A C atom (in C5HF6O2, which has no bond to the surface; bonded to 3 F and C; one of 2 alike) of reacted hexafluoroacetylacetone (enol) (split into C5HF6O2 (with no bond to the surface) and H (on O)) on surface-hydroxylated (0001) α-Al₂O₃ (areal density of bridging OH = 15.3 nm⁻²) (adsorbate coverage of 0.73 per nm²) was studied in HSE06 ΔSCF on r2SCAN+rVV10 geometries (remark: not checked against measurements; other products may be lower), where its C 1s CLS (reference: C in gas-phase Hhfac, bonded to 3 F and C, heavy-neighbour distances 1.32, 1.34, 1.35, 1.54 Å) equals -2.27 eV. Within PBEsol ΔSCF on r2SCAN+rVV10 geometries, a C atom (bonded to 3 H and N; one of 5 alike) of intact adsorbed HfCp(NMe2)3 on ZrO₂(1̄11) (monoclinic, clean surface) (adsorbate coverage of 0.75 per nm²) (remark: not checked against measurements) is found to have a ΔBE(C 1s) vs. C bonded to 3 H and 1 N in HfCp(NMe2)3(g) of -0.50 eV. A C atom (in C6H18N3Sn; bonded to 3 H and N; one of 6 alike) of the adsorbed product of the step N-H* + Sn(NMe2)4 → N-Sn(NMe2)3* + HNMe2 on β-Si₃N₄ (0001) facet functionalized with NH₂ at 6.0/nm² and NH at 6.0/nm² (adsorbate coverage of 0.67 per nm²) was studied in HSE06 ΔSCF on r2SCAN+rVV10 geometries (remark: not checked against measurements; the product may have lower forms), where its C 1s core-level shift (CLS) referenced to C with 3 H and one N as bonded neighbors in the isolated Sn(NMe2)4 molecule equals -0.94 eV. Within HSE06 ΔSCF on r2SCAN+rVV10 geometries, a C atom (in C2H5; bonded to 2 H and C, and to Si of the surface) of reacted AlEt3 (split into C4H10Al (on O) and C2H5 (on Si)) on dehydrated a-SiO₂ surface carrying free OH groups (1.4 per nm²) alongside strained, exposed Si atoms (adsorbate coverage of 0.69 per nm²) (remark: not checked against measurements; one small patch, and a learned potential made the glass; the surface is metastable, as it has a lower form; other products may be lower) is found to have a C 1s core-level shift vs. C bonded to 2 H, C and Al in gas-phase Al(C2H5)3 of 0.95 eV. A C atom (bonded to 3 H and O) of intact adsorbed SiMe3(OMe) on O-covered Ir(111) (0.25 ML, fcc sites, 2×2) (adsorbate coverage of 0.98 per nm²) was studied in r2SCAN ΔSCF on r2SCAN+rVV10 geometries (remark: not checked against measurements; a bond of the surface opens), where its core-level C 1s binding-energy shift (relative to C bonded to 3 H and O in gaseous SiMe3(OMe), after adding the adsorbate-free surface's work function) equals -0.84 eV, its initial-state part of the C 1s shift (relative to C bonded to 3 H and O in gaseous SiMe3(OMe), after adding the adsorbate-free surface's work function) equals 1.55 eV and its final-state (screening) part of the C 1s shift (relative to C bonded to 3 H and O in gaseous SiMe3(OMe), after adding the adsorbate-free surface's work function) equals -2.39 eV. Within HSE06 ΔSCF on r2SCAN+rVV10 geometries, a C atom (in C2H7N, which has no bond to the surface; bonded to 3 H and N; one of 2 alike) of reacted Zr(NMe2)4 (split into C6H18N3Zr (on Hf and O) and C2H7N (with H from the slab, with no bond to the surface)) on hydroxylated m-HfO₂(1̄11) with terminal and bridging OH coverages of 2.3 and 2.3 nm⁻² (adsorbate coverage of 0.76 per nm²) (remark: not checked against measurements; other products may be lower) is found to have a C 1s BE shift vs. C bonded to 3 H and N in TDMAZ vapor of -0.20 eV. A C atom (bonded to 3 H and C) of intact adsorbed EtSH on clean RuAl(110) (adsorbate coverage of 1.00 per nm²) was studied in RPBE ΔSCF on r2SCAN+rVV10 geometries (remark: not checked against measurements; at best metastable, as a reacted form is lower; the hole is probably overscreened in this small cell), where its core-level C 1s binding-energy shift (relative to C bonded to 3 H and C in gaseous EtSH, after adding the adsorbate-free surface's work function) equals -0.89 eV. Within PBEsol ΔSCF on r2SCAN+rVV10 geometries, a C atom (in CO; bonded to O, and to 2 Mo of the surface) of reacted tricarbonyl(1,3-cyclohexadiene)ruthenium (split into C8H8O2Ru (on Mo and O) and CO (on Mo)) on O-covered Mo(110) (0.50 ML, threefold sites, 2×1) (adsorbate coverage of 0.89 per nm²) (remark: not checked against measurements; other products may be lower) is found to have a core-level C 1s binding-energy shift (relative to C bonded to O and Ru in gaseous Ru(chd)(CO)3, after adding the adsorbate-free surface's work function) of -2.47 eV. Within PBEsol ΔSCF on r2SCAN+rVV10 geometries, a C atom (bonded to H, 2 C and Hf; one of 9 alike) of intact adsorbed HfCp2Cl2 on clean Ru(0001) (adsorbate coverage of 0.99 per nm²) (remark: not checked against measurements; at best metastable, as a reacted form is lower) is found to have a core-level C 1s binding-energy shift (relative to C bonded to H, 2 C and Hf in gaseous HfCp2Cl2, after adding the adsorbate-free surface's work function) of -0.65 eV. A C atom (in C8H24N4Ta; bonded to 3 H and N; one of 8 alike) of reacted Ta(NMe2)5 (split into C6H18N3Ta (on Si) and 2 × C2H6N (on Si)) on bare Si(100), with buckled dimers (p(2×2)) (coverage 0.85 per nm²) was studied in PBEsol ΔSCF on r2SCAN+rVV10 geometries (remark: not checked against measurements; other products may be lower), where its core-level C 1s binding-energy shift (relative to C bonded to 3 H and N in gaseous Ta(NMe2)5) equals 0.61 eV. Within PBEsol ΔSCF on HSE06 geometries, a C atom (bonded to 4 Si at 1.88 to 1.90 Å; 1.5 Å into the 4H-SiC from the interface at the Si face (0001) of 4H-SiC) in a stack of Al₂O₃/4H-SiC(0001) (remark: atoms' shifts narrowly missed their lab check; one small model of the interface) is found to have a C 1s CLS vs. mean BE inside 4H-SiC of -0.07 eV, an initial-state part of the C 1s XPS chemical shift, measured from the mean peak position inside the 4H-SiC of -0.24 eV and a final-state term of ΔEB(C 1s) relative to the mean line inside the 4H-SiC layer of 0.17 eV. A C atom (bonded to 3 Si at 1.79 to 1.80 Å; 2.0 Å from the defect's centre; 5.9 Å into the 4H-SiC from the interface at the C face (000-1) of 4H-SiC) at a Si vacancy (charge -2; spin moment 2 μB; 3.9 Å into the 4H-SiC from the interface at the C face (000-1) of 4H-SiC) in a stack of SiO₂/4H-SiC (polar faces, model 4) was studied in PBEsol ΔSCF on HSE06 geometries (remark: atoms' shifts narrowly missed their lab check; one small model of the interface; the mean of any spin-split line), where its defect-induced shift in the C 1s binding energy of the same atom equals -2.38 eV. Within r2SCAN ΔSCF on r2SCAN+rVV10 geometries, a C atom (bonded to 2 H and 2 C) of intact adsorbed EtCOOH on clean NiAl(110) (adsorbate coverage of 1.08 per nm²) (remark: not checked against measurements; the hole is probably overscreened in this small cell; a charge-transfer final state, so the main line may lie higher) is found to have a core-level C 1s binding-energy shift (relative to C bonded to 2 H and 2 C in gaseous EtCOOH, after adding the adsorbate-free surface's work function) of -0.21 eV and a final-state (screening) part of the C 1s shift (relative to C bonded to 2 H and 2 C in gaseous EtCOOH, after adding the adsorbate-free surface's work function) of -1.61 eV. A C atom (bonded to 2 H, C and In; one of 3 alike) of intact adsorbed InEt3 on amorphous InGaZnO₄ with a surface OH density of 6.9 nm⁻² (adsorbate coverage of 0.86 per nm²) was studied in PBEsol ΔSCF on r2SCAN+rVV10 geometries (remark: not checked against measurements; one small patch, and a learned potential made the glass; the surface is metastable, as it has a lower form), where its core-level C 1s binding-energy shift (relative to C bonded to 2 H, C and In in gaseous InEt3) equals -1.24 eV.